Computed values

At the DFT-LDA level, spinel silicon nitride shows an effective mass of electrons of 0.39 mₑ. When Si3N4 (amorphous) is measured, the electron mass is 0.5 m_e (film, approximate value).
At the vdW-DF-cx level, Cs2PbSnCl6 (P4/mmm) (+2.25% shear strain between [110] and [001]) (remark: doubtful: the result may have an error that comes from the set-up or the analysis) shows an effective mass of electrons of 0.26 mₑ.
According to GGA-PBEsol, ZrTiO4 (R-3m, No. 166) (at a pressure of 9 GPa) has an effective mass of electrons of 0.87 mₑ.
According to r2SCAN+rVV10, InZnScO4 (R3m, No. 160) has an effective mass of electrons of 0.28 mₑ.
At the DFT-LDA level, 4H-zinc sulfide (+1.6% (10-10) biaxial strain) shows an effective mass of electrons of 0.17 mₑ. Experiment gives unstrained ZnS (hexagonal (C6v)) an electron mass of 0.28 m_e (single crystal).
According to WC, SrLaGaO4 (I4mm) has an effective mass of electrons of 0.71 mₑ.
According to r2SCAN meta-GGA, Mg2Cd4S3Se3 (P3m1, No. 156) has an effective mass of electrons of 0.17 mₑ.
According to r2SCAN meta-GGA, Zn3CdS4 (Amm2, No. 38) has an effective mass of electrons of 0.18 mₑ.